Computed values

| Formula | Method | Remark | Result |
|---|---|---|---|
| H-transfer step from adsorbed SiH$_2$F$_2$ to the Mo(111) surface, SiH$_2$F$_2$* → SiHF$_2$* + H* | harmonic transition-state theory on rev-vdW-DF2 | this method missed its lab check on barriers; it probably has a faster way to split | 200 °C forward rate constant, log10(k/s⁻¹) 12.6; 300 °C forward rate constant, log10(k/s⁻¹) 12.7; 400 °C forward rate constant, log10(k/s⁻¹) 12.7; log10 k$_b$ (s⁻¹ per site, unit coverages) at 300 °C 2.6; common logarithm of the reaction probability per molecule striking the surface from the gas at 300 °C 0.0 |
| the reaction CH3C(O)2CHC(CH3)O* + O* → CH3C(O)2CHC(CH2)O* + OH* on Ru(10-15) | harmonic transition-state theory on r2SCAN+rVV10//rev-vdW-DF2 | the same calculation in rev-vdW-DF2 missed its lab check on barriers | 200 °C forward rate constant per site at unit coverages, log10(k/s⁻¹) 0.2; 300 °C forward rate constant per site at unit coverages, log10(k/s⁻¹) 2.3; 400 °C forward rate constant per site at unit coverages, log10(k/s⁻¹) 3.9; log10 k$_b$ (s⁻¹ per site, unit coverages) at 300 °C -0.6 |
| surface step HCOOH* + Cl* → HCOO* + HCl* on the (111) face of rhodium | harmonic transition-state theory on rev-vdW-DF2 | this method missed its lab check on barriers | 200 °C forward rate constant per site at unit coverages, log10(k/s⁻¹) 4.1; 300 °C forward rate constant per site at unit coverages, log10(k/s⁻¹) 5.7; 400 °C forward rate constant per site at unit coverages, log10(k/s⁻¹) 6.9; log10 k$_b$ (s⁻¹ per site, unit coverages) at 300 °C 11.7 |